Computed values

An Au-for-Mo substitution in beta-molybdenum digermanide (1 in 16) was studied in r²SCAN+SOC, where its density of states within about 0.4 eV of the Fermi energy equals 0.210 states/eV per atom.

Within r2SCAN meta-GGA, a neutral Co-on-S antisite defect in pyrite cobalt disulfide (24-atom cell) is found to have a density of states within about 0.4 eV of the Fermi energy of 0.332 states/eV per atom, a total spin moment per cell of 11 Bohr magnetons and a maximum local spin moment of 2.335 Bohr magnetons.

Within HSE03, the neutral Cu interstitial in TaWSe3Te (space group Imm2) (24-atom cell) is found to have a density of states within about 0.4 eV of the Fermi energy of 0.216 states/eV per atom.

Within HSE06 hybrid DFT, a Lu-for-Ta substitution in α-tantalum hemicarbide (1 in 18) is found to have a density of states within about 0.4 eV of the Fermi energy of 0.214 states/eV per atom.

Within HSE06 hybrid DFT, Ge2SbSe3 (space group P2_1/m) is found to have a density of states within about 0.4 eV of the Fermi energy of 0.179 states/eV per atom.

Within DFT (PBEsol), a neutral vacant Ba site in Ba2Pd4GaSb3 (space group P-4m2) (30-atom cell) is found to have a density of states within about 0.4 eV of the Fermi energy of 0.541 states/eV per atom.

A Tl-for-Sn substitution in romarchite (tin monoxide) (5% Tl) was studied in r²SCAN+rVV10, where its density of states within about 0.4 eV of the Fermi energy equals 0.071 states/eV per atom.

Within TM, a neutral Fe vacancy in WMnFe4 (space group F-43m) (24-atom cell) is found to have a density of states within about 0.4 eV of the Fermi energy of 0.843 states/eV per atom, a spin polarization near the Fermi level of -18.39 %, a total spin moment per cell of 41.17 Bohr magnetons and a maximum local spin moment of 3.288 Bohr magnetons.

La2AuAl6Ge4 (space group R-3m) was studied in GAM, where its density of states within about 0.4 eV of the Fermi energy equals 0.473 states/eV per atom.

Within r²SCAN+rVV10, SrCoGe2 (space group R-3m) is found to have a density of states within about 0.4 eV of the Fermi energy of 0.524 states/eV per atom, a spin polarization near the Fermi level of -42.49 % and a maximum local spin moment of 1.030 Bohr magnetons.

Ti3CuAl2 (space group P2/m) was studied in r2SCAN meta-GGA, where its density of states within about 0.4 eV of the Fermi energy equals 0.905 states/eV per atom.

Within r²SCAN+D3(BJ), Ni2CuS6 (space group C2/m) is found to have a density of states within about 0.4 eV of the Fermi energy of 0.539 states/eV per atom.

Within HSE06 hybrid DFT, ordered LaLuTeSe0.5S0.5 (space group P2/m) is found to have a density of states within about 0.4 eV of the Fermi energy of 0.342 states/eV per atom, an arithmetic mean of the Voigt and Reuss shear moduli of 31.90 GPa, a Hill Young's modulus EH of 83.08 GPa, a La4Te2SeS–Lu4Te2SeS mixing energy (P2/m endmembers as reference) of 60.01 meV per atom, a Poisson's ratio (Voigt–Reuss–Hill average) of 0.302 and a longitudinal wave velocity of the polycrystalline aggregate of 3.861 km s⁻¹.

Within OFR2, a Zr-for-Hf substitution in HfAg3S4 (space group P-43m) (1 in 4) is found to have a density of states within about 0.4 eV of the Fermi energy of 0.706 states/eV per atom.

PdPt9Al6 (space group Cm) (close pair) was studied in r2SCAN meta-GGA, where its density of states within about 0.4 eV of the Fermi energy equals 0.278 states/eV per atom and its defect–defect interaction energy (negative if attractive) equals 0.010 eV.

Within HSE03, a Bi-for-Te substitution (next to 3 Ag and 1 Te) in Ag2Te2S (space group P-1) (1 in 12) is found to have a density of states within about 0.4 eV of the Fermi energy of 0.338 states/eV per atom.